DFT results

[r2SCAN+rVV10] α-cristobalite SiO2(101) with 4.9 single silanols per nm², C atom (in C8H21HfN2S; bonded to 2 H, N and C; one of 4 alike) of the adsorbed product of the step O-Hf(NEt2)3* + H2S → O-Hf(NEt2)2(SH)* + HNEt2 (earlier: Hf(NEt2)4 binds at O-H and loses NEt2 as HNEt2), coverage 0.61 per nm² (remark: the product may have lower forms): d(C–H) = 1.10 angstrom, d(C–N) = 1.47 angstrom, bonded C–C distance = 1.53 angstrom, height relative to the topmost heavy atom of the surface before adsorption = 2.1 angstrom
[DD-r2SCAN] CuAu-type InGaAs2, beryllium–vacancy defect pair (Be_Ga–Vac_As), alloy with ordered site occupancies, energetically preferred defect structure taken separately for each charge (remark: not checked against measurements): relaxation volume of the defect with charge +2, electron chemical potential at the VBM = 12.4 Å^3, V_rel (q = +2, EF = CBM) = 44.3 Å^3, sensitivity of the defect formation energy to biaxial tensile strain in the (001) plane, charge state +2, electron chemical potential at the VBM = -126 meV/%, lower limit over orientations of the formation energy vs. tensile strain slope, [100] uniaxial stress in the tetragonal setting, charge +2, Fermi energy at the valence band edge = -103 meV/%, maximum strain derivative of the defect formation energy over orientations, uniaxial tension along [100] of the tetragonal cell, charge state +2, Fermi level at the VBM = -20 meV/%
[PBEsol on HSE06 geometries] zinc blende indium(III) phosphide, carbon–phosphorus defect pair (C_P–P_In), charge 0, spin 1/2, about Cs symmetry, nucleus: In with 4 P at 2.56 to 2.57 Å, 6.57 Å from the atom with the most spin: local spin population from Voronoi analysis = 0.010 electrons
[r2SCAN with half a core hole] amorphous indium-gallium oxide (1:2 In:Ga), O atom (neighbours Ga at 1.91 Å (which has 4 O), Ga at 1.92 Å (5 O), In at 2.18 Å (6 O); 3.41 Å from the defect) at an O vacancy (charge +2; the missing O was bonded to 4 In; nearest metals In at 2.0 Å, In at 2.2 Å, In at 2.5 Å, Ga at 3.2 Å and In at 3.5 Å), 1 eV broadening, energies calibrated against the measured ZnO peak (remark: such values missed their lab check; a learned potential made the glass; includes a lasting rearrangement of the glass): O K-edge absorption onset at a cross section of 0.25 Mb = 532.36 eV, O K-edge XAS centroid (528–548 eV) = 538.48 eV, 1st peak energy in O K-XANES (of 2 peaks) = 536.8 eV, energy of the 2nd of 2 peaks in the O K-edge XANES = 543.5 eV
[r2SCAN+rVV10//rev-vdW-DF2] reaction ZrCpCl3* → ZrCl3* + (Cp)* on Al-terminated D023-ZrAl3(110) (remark: this method puts whole depositions too far uphill): ΔE_rxn (species adsorbed separately) = 0.59 eV
[r2SCAN+rVV10] O2 adsorbed on Pt(111), with a quarter layer of O in fcc hollows (2×2), coverage 0.94 per nm², intact: total Bader charge summed over the adsorbate atoms, net of nuclear charge = -0.22 e, ΔΦ_ads = 0.09 eV, adsorbate spin magnetic moment from Hirshfeld partitioning (absolute value) = 1.36 μ_B
[r2SCAN with semicore states] amorphous gallium-zinc oxide (1:5 Ga:Zn), Zn atom (bonded to 4 O at 1.93 to 2.03 Å) (the lower in coupling of 2 such), no defects, quench #3 (remark: such values missed their lab check; a learned potential made the glass): C_Q(⁶⁷Zn) = -18.4 MHz
[r²SCAN] Ga at the bcc Mo Σ5 (210)[001] symmetric tilt GB, Mo substitutional site, 0.3 Å off the boundary plane, 1 solute/0.89 nm² (remark: this method missed its lab check): solute binding energy relative to a substitutional site in bulk Mo, negative if bound = -0.69 eV
[DD-PBE0 on HSE06 geometries] 4H-SiC (P63mc), Cl on C's site next to P on Si's site, 4H polytype, charge +1, spin 1/2, on the hexagonal site of C and the hexagonal site of Si, about Cs symmetry, nucleus: Si with 4 C at 1.88 to 1.90 Å, 2.65 Å from the atom with the most spin, mean of 2 alike: local spin population from Voronoi analysis = 0.051 electrons
[r²SCAN] o-hafnium dioxide (Pca2_1, No. 29), carbon–silicon defect pair (C_O–Si_Hf), charge -2, at a 4-fold site of O, C1 symmetry, local vibrational mode: the 2nd highest of 2 (remark: its lab check passed, but had no case like this; may lie within the host's longitudinal optical band): harmonic wavenumber ν̃ = 810 cm-1, harmonic frequency with the defect's ²⁸Si replaced by ³⁰Si = 806 cm-1, harmonic frequency with ¹³C substituted for ¹²C at the defect C atom = 807 cm-1
[LAK on r2SCAN geometries] amorphous In-Ga-Zn-O (In:Ga:Zn = 3:2:1), H atom (neighbours Ga at 1.73 Å (which has 5 O), Ga at 1.92 Å (4 O); nearest O at 2.37 and 2.50 Å) at interstitial H (charge -1; as H on metal; nearest metals Ga at 1.7 Å, Ga at 1.9 Å, Ga at 2.8 Å, Ga at 2.9 Å and In at 3.3 Å) (remark: such values missed their lab check, which had only other elements; a learned potential made the glass; usually not the lowest form at this charge): ²H C_Q = 0.065 MHz, EFG asymmetry parameter η = 0.06
[PBEsol on HSE06 geometries] zinc-blende GaP (F-43m), Cd on Ga's site next to a vacancy of P, charge +1, spin 1/2, about Cs symmetry, nucleus: P with 4 Ga at 2.36 to 2.37 Å, 5.8 Å from the atom with the most spin, mean of 2 alike (remark: this charge is never the stable one): local spin population from Voronoi analysis = 0.006 electrons